Relaxed structures from a DFT study of these cases:
- a Si vacancy with added 2 H near the interface of pseudomorphic Si0.75Ge0.25 on Si(001)
- a Si vacancy near the interface of pseudomorphic Si0.75Ge0.25 on Si(001)

They can include metastable forms and reference structures, such as a clean host or a free molecule. Learned potentials proposed many of the starting structures, and made any amorphous part.

A periodic cell (Ge30H2Si209), relaxed in r2SCAN:
241
Lattice="12.174 0 0 0 12.174 0 0 0 32.9198" pbc="T T T"
Si 7.915 0.605 0.684
Si 11.564 1.86 0.684
Si 3.041 3.036 0.705
Si 6.681 4.291 0.689
Ge 10.342 5.481 0.711
Si 1.829 6.691 0.704
Si 5.468 7.932 0.705
Ge 9.117 9.143 0.708
Ge 0.626 10.314 0.682
Si 4.268 11.571 0.71
Ge 0.013 0.031 2.075
Si 3.659 1.22 2.077
Ge 7.311 2.446 2.081
Si 10.967 3.636 2.098
Si 2.411 4.854 2.052
Si 6.105 6.114 2.053
Si 9.746 7.317 2.11
Si 1.23 8.489 2.099
Si 4.855 9.747 2.084
Si 8.474 10.986 2.085
Si 0.607 4.275 3.443
Ge 4.248 5.502 3.434
Si 7.911 6.716 3.433
Si 1.86 0.609 3.458
Si 5.47 1.8 3.458
Si 9.164 3.031 3.474
Si 11.577 7.906 3.46
Si 3.037 9.146 3.462
Si 6.67 10.362 3.457
Ge 10.311 11.58 3.488
Si 6.088 0.008 4.841
Ge 8.532 4.88 4.845
Si 0.005 6.083 4.823
Si 3.611 7.328 4.832
Si 7.298 8.526 4.783
Si 10.984 9.725 4.816
Si 2.465 10.981 4.828
Si 9.721 1.246 4.896
Ge 1.2 2.43 4.853
Ge 4.866 3.629 4.868
Si 7.886 0.642 6.228
Si 10.397 5.465 6.223
Si 1.809 6.692 6.198
Ge 5.481 7.893 6.194
Ge 9.145 9.103 6.179
Ge 0.622 10.374 6.23
Si 4.262 11.621 6.206
Si 11.535 1.828 6.273
Si 3.019 3.039 6.26
Si 6.704 4.255 6.252
Si 3.652 1.234 7.621
Si 7.296 2.445 7.621
Si 10.95 3.661 7.633
Si 2.392 4.87 7.57
Si 6.079 6.059 7.606
Si 9.759 7.268 7.562
Si 1.219 8.497 7.583
Ge 4.89 9.789 7.602
Ge 8.541 10.974 7.619
Si 0 0.033 7.654
Si 4.216 5.426 8.911
Si 7.949 6.678 8.894
Si 1.843 0.621 9.001
Si 5.471 1.862 8.987
Si 9.112 3.057 8.993
Si 0.608 4.268 8.992
Ge 11.558 7.926 8.994
Ge 3.024 9.128 9.002
Si 6.713 10.356 9.013
Si 10.366 11.596 9.033
Si 8.468 4.904 10.318
Ge 6.116 0.032 10.389
Si 9.71 1.248 10.372
Si 1.252 2.453 10.355
Si 4.848 3.686 10.352
Si 0.023 6.082 10.375
Ge 3.68 7.213 10.382
Ge 7.337 8.469 10.352
Si 10.953 9.775 10.405
Si 2.401 10.964 10.383
Ge 11.579 1.817 11.744
Si 3.06 3.012 11.75
Si 6.552 4.663 11.653
Ge 10.302 5.548 11.722
Si 5.655 7.432 11.699
Si 7.894 0.789 11.8
Si 1.821 6.648 11.781
Si 9.122 9.217 11.769
Si 0.615 10.337 11.767
Ge 4.279 11.428 11.782
Si 3.636 1.164 13.132
Si 7.212 2.736 13.081
Si 2.398 4.814 13.147
Si 9.737 7.401 13.139
Si 1.272 8.514 13.116
Ge 4.995 9.419 13.139
Si 8.501 11.063 13.134
Ge 10.913 3.684 13.166
Si 0.008 12.142 13.15
H 5.239 5.807 13.784
H 6.892 6.413 13.807
Si 1.831 0.567 14.505
Ge 5.466 1.871 14.498
Si 9.04 3.126 14.515
Si 0.6 4.25 14.521
Ge 11.591 7.968 14.51
Si 3.065 9.07 14.529
Si 6.739 10.337 14.524
Si 10.343 11.579 14.503
Si 4.097 5.426 14.642
Si 8.053 6.789 14.641
Ge 9.69 1.252 15.876
Ge 1.22 2.413 15.908
Ge 0.016 6.08 15.931
Si 10.95 9.793 15.914
Si 2.456 10.93 15.87
Si 6.079 12.162 15.872
Si 4.835 3.653 15.966
Si 8.536 4.906 15.952
Si 3.618 7.3 15.961
Si 7.35 8.581 15.96
Si 4.257 11.569 17.248
Si 7.869 0.598 17.277
Si 11.537 1.839 17.294
Si 3.043 3.04 17.329
Si 6.685 4.289 17.28
Si 10.343 5.476 17.325
Si 1.832 6.711 17.346
Si 5.488 7.924 17.267
Si 9.16 9.167 17.316
Si 0.621 10.364 17.256
Si 12.17 0.007 18.634
Si 7.29 2.444 18.629
Si 6.084 6.107 18.649
Si 4.868 9.751 18.626
Si 3.65 1.202 18.65
Si 10.956 3.654 18.671
Si 2.431 4.87 18.678
Si 9.746 7.322 18.661
Si 1.203 8.55 18.658
Si 8.521 10.981 18.663
Si 1.817 0.612 20.006
Si 5.475 1.831 20.004
Si 9.116 3.043 20.005
Si 0.604 4.266 20.03
Si 4.263 5.49 20.017
Si 7.911 6.711 20.009
Si 11.564 7.929 20.024
Si 3.043 9.15 20.001
Si 6.688 10.355 20.003
Si 10.352 11.58 20.012
Si 6.085 0.008 21.366
Si 9.739 1.228 21.373
Si 1.218 2.437 21.376
Si 4.87 3.658 21.369
Si 8.516 4.877 21.363
Si 12.172 6.099 21.378
Si 3.648 7.321 21.366
Si 7.297 8.534 21.37
Si 10.948 9.754 21.377
Si 2.43 10.966 21.371
Si 7.912 0.612 22.728
Si 11.563 1.836 22.734
Si 3.043 3.052 22.73
Si 6.695 4.267 22.728
Si 10.342 5.486 22.728
Si 1.826 6.708 22.732
Si 5.473 7.924 22.729
Si 9.122 9.141 22.733
Si 0.604 10.357 22.732
Si 4.258 11.578 22.727
Si 12.17 0.009 24.093
Si 3.651 1.227 24.091
Si 7.304 2.44 24.087
Si 10.955 3.663 24.091
Si 2.434 4.879 24.088
Si 6.083 6.095 24.087
Si 9.733 7.311 24.088
Si 1.213 8.532 24.092
Si 4.865 9.75 24.087
Si 8.517 10.965 24.095
Si 1.823 0.62 25.45
Si 5.478 1.833 25.448
Si 9.128 3.049 25.449
Si 0.608 4.273 25.449
Si 4.259 5.486 25.447
Si 7.909 6.701 25.448
Si 11.56 7.92 25.449
Si 3.04 9.142 25.448
Si 6.69 10.355 25.451
Si 10.345 11.573 25.453
Si 6.082 0.008 26.81
Si 9.737 1.226 26.814
Si 1.216 2.447 26.81
Si 4.869 3.659 26.806
Si 8.517 4.873 26.808
Si 12.17 6.096 26.811
Si 3.649 7.314 26.804
Si 7.302 8.528 26.807
Si 10.953 9.746 26.811
Si 2.433 10.968 26.808
Si 7.908 0.615 28.169
Si 11.565 1.838 28.172
Si 3.045 3.054 28.168
Si 6.691 4.265 28.17
Si 10.342 5.481 28.168
Si 1.826 6.707 28.166
Si 5.476 7.917 28.163
Si 9.127 9.138 28.169
Si 0.608 10.356 28.166
Si 4.256 11.575 28.17
Si 0.003 0.009 29.526
Si 3.651 1.229 29.532
Si 7.298 2.438 29.531
Si 10.955 3.661 29.537
Si 2.436 4.882 29.526
Si 6.077 6.091 29.526
Si 9.73 7.307 29.524
Si 1.219 8.532 29.528
Si 4.87 9.743 29.52
Si 8.518 10.966 29.53
Si 1.827 0.617 30.89
Si 5.474 1.833 30.899
Si 9.123 3.046 30.89
Si 0.615 4.273 30.888
Si 4.256 5.487 30.896
Si 7.9 6.703 30.883
Si 11.561 7.913 30.875
Si 3.052 9.132 30.886
Si 6.688 10.356 30.885
Si 10.349 11.579 30.882
Si 1.22 2.445 32.249
Si 8.494 4.872 32.236
Si 0.017 6.104 32.243
Si 7.272 8.523 32.239
Si 10.95 9.741 32.216
Si 2.471 10.968 32.236
Si 6.085 0.003 32.256
Si 9.741 1.224 32.255
Si 4.859 3.659 32.26
Si 3.649 7.311 32.263

A periodic cell (Ge30H2Si209, charge +1, net moment 1 μB), relaxed in r2SCAN:
241
Lattice="12.174 0 0 0 12.174 0 0 0 32.9198" pbc="T T T"
Si 7.912 0.595 0.685
Si 11.561 1.851 0.685
Si 3.038 3.027 0.706
Si 6.678 4.282 0.69
Ge 10.339 5.47 0.711
Si 1.826 6.681 0.705
Si 5.464 7.922 0.706
Ge 9.114 9.133 0.709
Ge 0.624 10.305 0.683
Si 4.264 11.562 0.711
Ge 0.007 0.024 2.078
Si 3.654 1.211 2.079
Ge 7.305 2.438 2.084
Si 10.962 3.628 2.101
Si 2.406 4.847 2.054
Si 6.1 6.106 2.055
Si 9.742 7.309 2.112
Si 1.225 8.481 2.101
Si 4.85 9.739 2.086
Si 8.468 10.977 2.087
Si 0.605 4.265 3.446
Ge 4.246 5.491 3.436
Si 7.909 6.705 3.436
Si 1.858 0.598 3.461
Si 5.467 1.789 3.46
Si 9.162 3.019 3.477
Si 11.575 7.895 3.462
Si 3.034 9.135 3.463
Si 6.667 10.351 3.459
Ge 10.309 11.569 3.49
Ge 8.527 4.871 4.849
Si 0.001 6.074 4.828
Si 3.607 7.319 4.835
Si 7.293 8.517 4.787
Si 10.979 9.715 4.82
Si 2.46 10.97 4.831
Si 6.083 12.172 4.846
Si 9.716 1.235 4.901
Ge 1.195 2.421 4.856
Ge 4.861 3.62 4.872
Si 7.883 0.631 6.233
Si 10.395 5.454 6.226
Si 1.808 6.681 6.203
Ge 5.479 7.88 6.197
Ge 9.143 9.091 6.184
Ge 0.62 10.362 6.234
Si 4.259 11.609 6.21
Si 11.533 1.817 6.276
Si 3.017 3.027 6.264
Si 6.702 4.243 6.255
Si 3.647 1.222 7.626
Si 7.292 2.435 7.627
Si 10.945 3.651 7.637
Si 2.387 4.86 7.575
Si 6.075 6.048 7.611
Si 9.754 7.257 7.566
Si 1.214 8.486 7.588
Ge 4.885 9.777 7.606
Ge 8.536 10.964 7.625
Si 12.169 0.023 7.657
Si 4.215 5.413 8.915
Si 7.946 6.665 8.899
Si 1.84 0.609 9.005
Si 5.468 1.85 8.991
Si 9.11 3.045 8.997
Si 0.604 4.256 8.996
Ge 11.555 7.914 8.998
Ge 3.024 9.116 9.009
Si 6.71 10.343 9.018
Si 10.365 11.585 9.037
Si 8.464 4.893 10.322
Ge 6.11 0.021 10.392
Si 9.705 1.237 10.376
Si 1.246 2.442 10.359
Si 4.841 3.673 10.356
Si 0.017 6.072 10.379
Ge 3.673 7.199 10.388
Ge 7.332 8.457 10.358
Si 10.948 9.765 10.408
Si 2.394 10.953 10.387
Ge 11.576 1.806 11.747
Si 6.549 4.646 11.656
Ge 10.298 5.538 11.726
Si 5.652 7.419 11.704
Si 7.892 0.776 11.802
Si 3.055 3.001 11.753
Si 1.815 6.637 11.785
Si 9.12 9.207 11.773
Si 0.612 10.325 11.771
Ge 4.276 11.417 11.785
Si 3.63 1.155 13.133
Si 7.207 2.724 13.083
Si 2.392 4.805 13.15
Si 9.733 7.393 13.142
Si 1.267 8.504 13.119
Ge 4.989 9.409 13.141
Si 8.495 11.053 13.137
Ge 10.908 3.675 13.168
Si 0.002 12.132 13.153
H 5.231 5.806 13.777
H 6.884 6.421 13.798
Si 1.828 0.557 14.507
Ge 5.462 1.861 14.5
Si 9.037 3.115 14.517
Si 0.596 4.24 14.523
Ge 11.588 7.959 14.512
Si 3.061 9.061 14.531
Si 6.735 10.329 14.525
Si 10.34 11.569 14.506
Si 4.094 5.42 14.64
Si 8.045 6.784 14.64
Ge 9.684 1.243 15.878
Ge 1.213 2.404 15.909
Si 8.526 4.898 15.949
Ge 0.008 6.072 15.933
Si 10.944 9.785 15.916
Si 2.451 10.921 15.871
Si 6.073 12.153 15.873
Si 4.83 3.646 15.965
Si 3.613 7.292 15.962
Si 7.344 8.574 15.963
Si 4.253 11.561 17.25
Si 7.864 0.59 17.278
Si 11.533 1.829 17.295
Si 3.039 3.032 17.328
Si 6.68 4.28 17.28
Si 10.335 5.467 17.324
Si 1.828 6.702 17.347
Si 5.483 7.917 17.269
Si 9.156 9.159 17.318
Si 0.618 10.356 17.257
Si 12.164 -0.001 18.635
Si 7.283 2.437 18.63
Si 6.077 6.099 18.649
Si 4.861 9.743 18.628
Si 3.643 1.195 18.65
Si 10.948 3.646 18.67
Si 2.424 4.862 18.678
Si 9.739 7.313 18.662
Si 1.197 8.542 18.659
Si 8.514 10.973 18.664
Si 1.813 0.604 20.007
Si 5.469 1.824 20.005
Si 9.111 3.035 20.006
Si 0.598 4.257 20.03
Si 4.258 5.482 20.018
Si 7.905 6.702 20.011
Si 11.559 7.921 20.025
Si 3.038 9.141 20.003
Si 6.683 10.347 20.005
Si 10.347 11.572 20.013
Si 6.079 0.001 21.368
Si 9.731 1.22 21.374
Si 1.21 2.429 21.377
Si 4.862 3.651 21.37
Si 8.509 4.869 21.365
Si 12.165 6.091 21.379
Si 3.641 7.313 21.367
Si 7.29 8.526 21.371
Si 10.941 9.746 21.378
Si 2.422 10.959 21.371
Si 7.907 0.605 22.73
Si 11.557 1.827 22.735
Si 3.038 3.044 22.731
Si 6.689 4.259 22.73
Si 10.336 5.478 22.729
Si 1.82 6.7 22.733
Si 5.467 7.915 22.73
Si 9.117 9.133 22.734
Si 0.599 10.349 22.733
Si 4.252 11.57 22.728
Si 12.163 0.002 24.094
Si 3.643 1.22 24.091
Si 7.297 2.433 24.089
Si 10.947 3.655 24.092
Si 2.426 4.872 24.09
Si 6.076 6.088 24.088
Si 9.726 7.304 24.09
Si 1.205 8.524 24.093
Si 4.858 9.743 24.089
Si 8.51 10.958 24.096
Si 5.472 1.825 25.449
Si 4.254 5.478 25.449
Si 7.904 6.693 25.449
Si 3.035 9.134 25.449
Si 1.818 0.612 25.451
Si 9.123 3.041 25.45
Si 0.602 4.264 25.45
Si 11.554 7.912 25.451
Si 6.684 10.347 25.452
Si 10.339 11.565 25.454
Si 6.075 0.001 26.811
Si 9.73 1.219 26.815
Si 1.209 2.44 26.811
Si 4.862 3.652 26.807
Si 8.51 4.867 26.81
Si 12.163 6.089 26.812
Si 3.643 7.307 26.805
Si 7.295 8.521 26.808
Si 10.947 9.739 26.812
Si 2.426 10.961 26.809
Si 7.903 0.607 28.169
Si 11.56 1.829 28.172
Si 3.04 3.045 28.169
Si 6.686 4.256 28.17
Si 10.338 5.473 28.169
Si 1.821 6.698 28.167
Si 5.471 7.909 28.164
Si 9.122 9.13 28.17
Si 0.603 10.348 28.168
Si 4.251 11.566 28.171
Si 12.171 0.002 29.527
Si 3.645 1.222 29.532
Si 7.292 2.431 29.532
Si 10.949 3.654 29.537
Si 2.43 4.874 29.527
Si 6.071 6.084 29.527
Si 9.724 7.3 29.526
Si 1.213 8.525 29.529
Si 4.864 9.736 29.521
Si 8.512 10.959 29.531
Si 1.823 0.608 30.89
Si 5.47 1.825 30.899
Si 9.119 3.037 30.891
Si 0.611 4.263 30.888
Si 4.252 5.478 30.897
Si 7.896 6.694 30.883
Si 11.557 7.905 30.876
Si 3.048 9.123 30.887
Si 6.684 10.347 30.886
Si 10.345 11.57 30.882
Si 8.488 4.865 32.237
Si 0.012 6.095 32.244
Si 7.266 8.515 32.24
Si 10.944 9.734 32.218
Si 2.466 10.96 32.237
Si 9.736 1.216 32.256
Si 1.216 2.438 32.251
Si 4.853 3.652 32.261
Si 3.643 7.303 32.264
Si 6.08 12.17 32.257

A periodic cell (Ge30H2Si209, charge +2), relaxed in r2SCAN:
241
Lattice="12.174 0 0 0 12.174 0 0 0 32.9198" pbc="T T T"
Si 7.914 0.593 0.685
Si 11.563 1.85 0.684
Si 3.04 3.026 0.706
Si 6.68 4.28 0.69
Ge 10.341 5.468 0.711
Si 1.828 6.68 0.703
Si 5.466 7.921 0.705
Ge 9.116 9.131 0.709
Ge 0.626 10.304 0.682
Si 4.266 11.56 0.71
Ge 0.008 0.025 2.079
Si 3.654 1.212 2.08
Ge 7.306 2.439 2.085
Si 10.963 3.628 2.102
Si 2.407 4.848 2.054
Si 6.101 6.106 2.056
Si 9.742 7.309 2.113
Si 1.226 8.481 2.101
Si 4.851 9.739 2.086
Si 8.468 10.977 2.088
Si 0.609 4.263 3.447
Ge 4.249 5.489 3.437
Si 7.912 6.703 3.437
Si 1.861 0.596 3.462
Si 5.469 1.787 3.461
Si 9.165 3.016 3.477
Si 11.579 7.893 3.463
Si 3.037 9.133 3.463
Si 6.669 10.349 3.459
Ge 10.312 11.567 3.49
Si 0.002 6.074 4.83
Si 3.608 7.319 4.837
Si 7.294 8.517 4.789
Si 10.98 9.714 4.821
Si 2.461 10.969 4.833
Si 6.083 12.172 4.848
Si 9.716 1.234 4.902
Ge 1.196 2.421 4.858
Ge 4.862 3.619 4.874
Ge 8.528 4.87 4.851
Si 7.885 0.628 6.235
Si 10.398 5.451 6.228
Si 1.812 6.679 6.205
Ge 5.483 7.877 6.198
Ge 9.146 9.09 6.185
Ge 0.624 10.36 6.237
Si 4.261 11.606 6.212
Si 11.536 1.815 6.277
Si 3.021 3.025 6.266
Si 6.705 4.24 6.256
Si 3.647 1.22 7.628
Si 7.293 2.434 7.629
Si 10.946 3.649 7.639
Si 2.387 4.859 7.578
Si 6.076 6.047 7.613
Si 9.755 7.256 7.568
Si 1.215 8.485 7.592
Ge 4.885 9.774 7.609
Ge 8.537 10.963 7.628
Si 12.17 0.021 7.658
Si 4.219 5.408 8.916
Si 7.95 6.662 8.901
Si 1.842 0.606 9.006
Si 5.47 1.848 8.992
Si 9.113 3.043 8.999
Si 0.606 4.253 8.998
Ge 11.558 7.912 9
Ge 3.029 9.113 9.015
Si 6.713 10.339 9.021
Si 10.368 11.584 9.039
Si 8.466 4.891 10.325
Ge 6.109 0.019 10.392
Si 9.705 1.237 10.377
Si 1.246 2.44 10.36
Si 4.841 3.67 10.358
Si 0.017 6.07 10.38
Ge 3.671 7.195 10.39
Ge 7.335 8.453 10.361
Si 10.949 9.765 10.409
Si 2.393 10.952 10.389
Ge 11.578 1.804 11.748
Si 6.551 4.641 11.657
Ge 10.3 5.538 11.729
Si 5.654 7.416 11.705
Si 7.894 0.775 11.803
Si 3.056 2.999 11.753
Si 1.815 6.635 11.787
Si 9.124 9.207 11.775
Si 0.614 10.323 11.772
Ge 4.279 11.417 11.786
Si 3.628 1.154 13.133
Si 7.205 2.722 13.083
Si 2.392 4.803 13.149
Si 9.735 7.395 13.144
Si 1.267 8.504 13.12
Ge 4.988 9.409 13.139
Si 8.494 11.053 13.137
Ge 10.907 3.675 13.168
Si 0.001 12.132 13.153
H 5.235 5.802 13.777
H 6.881 6.447 13.784
Si 1.829 0.555 14.508
Ge 5.463 1.861 14.5
Si 9.037 3.114 14.515
Si 0.597 4.238 14.523
Ge 11.591 7.958 14.514
Si 3.064 9.06 14.531
Si 6.736 10.33 14.526
Si 10.341 11.569 14.507
Si 4.096 5.42 14.639
Si 8.043 6.789 14.636
Ge 9.681 1.244 15.877
Ge 1.21 2.404 15.908
Si 8.519 4.901 15.943
Ge 0.005 6.071 15.933
Si 10.943 9.786 15.917
Si 2.45 10.921 15.87
Si 6.07 12.154 15.873
Si 4.826 3.646 15.964
Si 3.613 7.292 15.961
Si 7.343 8.576 15.963
Si 4.253 11.561 17.25
Si 7.864 0.591 17.278
Si 11.533 1.829 17.294
Si 3.038 3.031 17.328
Si 6.678 4.28 17.278
Si 10.331 5.468 17.32
Si 1.828 6.702 17.345
Si 5.483 7.917 17.268
Si 9.157 9.16 17.318
Si 0.619 10.356 17.257
Si 12.161 0 18.634
Si 7.28 2.439 18.629
Si 6.074 6.101 18.648
Si 4.86 9.745 18.628
Si 3.641 1.196 18.65
Si 10.943 3.648 18.667
Si 2.421 4.863 18.677
Si 9.736 7.315 18.661
Si 1.194 8.543 18.657
Si 8.511 10.975 18.663
Si 1.812 0.605 20.007
Si 5.469 1.825 20.005
Si 9.11 3.036 20.006
Si 0.596 4.258 20.028
Si 4.258 5.482 20.017
Si 7.904 6.702 20.009
Si 11.558 7.921 20.023
Si 3.038 9.141 20.002
Si 6.683 10.348 20.005
Si 10.346 11.572 20.013
Si 6.076 0.003 21.367
Si 9.728 1.222 21.373
Si 1.206 2.431 21.375
Si 4.859 3.653 21.369
Si 8.506 4.871 21.364
Si 12.162 6.093 21.378
Si 3.638 7.314 21.367
Si 7.288 8.527 21.371
Si 10.938 9.747 21.378
Si 2.42 10.96 21.371
Si 7.906 0.606 22.73
Si 11.556 1.828 22.734
Si 3.037 3.045 22.73
Si 6.688 4.26 22.73
Si 10.335 5.479 22.729
Si 1.819 6.7 22.732
Si 5.467 7.916 22.729
Si 9.116 9.133 22.733
Si 0.598 10.349 22.733
Si 4.252 11.57 22.727
Si 12.16 0.004 24.094
Si 3.64 1.222 24.091
Si 7.295 2.436 24.089
Si 10.945 3.657 24.092
Si 2.423 4.874 24.089
Si 6.073 6.09 24.088
Si 9.724 7.306 24.09
Si 1.203 8.526 24.093
Si 4.856 9.745 24.088
Si 8.508 10.96 24.095
Si 1.817 0.612 25.45
Si 5.472 1.826 25.448
Si 0.601 4.264 25.45
Si 4.253 5.478 25.448
Si 7.904 6.694 25.449
Si 3.034 9.134 25.448
Si 9.123 3.042 25.45
Si 11.554 7.912 25.45
Si 6.684 10.348 25.451
Si 10.339 11.565 25.453
Si 6.073 0.002 26.81
Si 9.729 1.221 26.814
Si 1.207 2.441 26.811
Si 4.859 3.654 26.807
Si 8.508 4.869 26.81
Si 12.161 6.091 26.812
Si 3.64 7.309 26.805
Si 7.293 8.523 26.808
Si 10.945 9.741 26.812
Si 2.424 10.962 26.809
Si 7.903 0.607 28.169
Si 11.56 1.829 28.171
Si 3.04 3.045 28.168
Si 6.686 4.257 28.17
Si 10.338 5.473 28.169
Si 1.821 6.698 28.166
Si 5.471 7.909 28.163
Si 9.122 9.13 28.169
Si 0.603 10.348 28.167
Si 4.252 11.566 28.17
Si 12.17 0.004 29.527
Si 3.644 1.223 29.532
Si 7.291 2.433 29.532
Si 10.947 3.655 29.537
Si 2.429 4.875 29.526
Si 6.07 6.086 29.526
Si 9.723 7.303 29.526
Si 1.212 8.526 29.528
Si 4.862 9.738 29.521
Si 8.51 10.96 29.53
Si 1.824 0.608 30.889
Si 5.471 1.824 30.898
Si 9.12 3.037 30.89
Si 0.612 4.262 30.887
Si 4.253 5.477 30.896
Si 7.898 6.694 30.883
Si 11.559 7.904 30.876
Si 3.049 9.122 30.885
Si 6.685 10.347 30.885
Si 10.346 11.57 30.881
Si 8.488 4.866 32.237
Si 0.011 6.096 32.244
Si 7.265 8.516 32.24
Si 10.944 9.736 32.218
Si 2.466 10.961 32.236
Si 9.735 1.218 32.256
Si 1.216 2.439 32.251
Si 4.853 3.653 32.261
Si 3.643 7.304 32.263
Si 6.079 12.171 32.257
